[r²SCAN] ZrTi2C2 [R-3m], dilute limit of Sc doping: Sc solution enthalpy = 0.05 eV, Sc solution enthalpy at saturation = 0.05 eV, relaxation volume of the Sc solute = 4.8 Å^3
[r²SCAN] Hf4ZrC5 [I4/m], dilute limit of Sc doping: Sc solution enthalpy = -1.13 eV, Sc solution enthalpy at saturation = 0.07 eV, relaxation volume of the Sc solute = -0.9 Å^3
[r²SCAN] B27 TiSi, dilute limit of Sc doping: Sc solution enthalpy = -1.30 eV, Sc solution enthalpy at saturation = 0.39 eV, relaxation volume of the Sc solute = 5.8 Å^3
[r²SCAN] Ti4N [Cmmm], dilute limit of Sc doping: Sc solution enthalpy = 0.52 eV, Sc solution enthalpy at saturation = 0.54 eV, relaxation volume of the Sc solute = 5.4 Å^3
[r²SCAN] Nb3B2 [P4/mbm], dilute Sc solute: Sc solution enthalpy = 0.79 eV, Sc solution enthalpy at saturation = 0.79 eV, relaxation volume of the Sc solute = 1.6 Å^3
[r²SCAN] Ta5Mo4Fe [P4/mmm], dilute limit of Sc doping: Sc solution enthalpy = 0.54 eV, Sc solution enthalpy at saturation = 0.88 eV, relaxation volume of the Sc solute = 1.7 Å^3
[r²SCAN] ZrTa2N [P4/nmm], dilute limit of Sc doping: Sc solution enthalpy = -1.01 eV, Sc solution enthalpy at saturation = 0.34 eV, relaxation volume of the Sc solute = -0.8 Å^3
[r²SCAN] Hf4C3N [R-3m], dilute limit of Sc doping: Sc solution enthalpy = -2.31 eV, Sc solution enthalpy at saturation = 0.25 eV, relaxation volume of the Sc solute = -0.3 Å^3